First-principles data

Ti(NH₂)Cl₂(ads) → TiCl₂(ads) + NH₂(ads) on mixed-terminated (N/Ti) TiN(100) by rev-vdW-DF2 => Ti-N distance in the transition state (breaking bond) 3.01 Å, magnitude of the transition state's imaginary frequency (rigid slab) 131 cm-1, net Bader charge on the adsorbate in the transition state -0.61 e, zero-point correction to the forward barrier -0.01 eV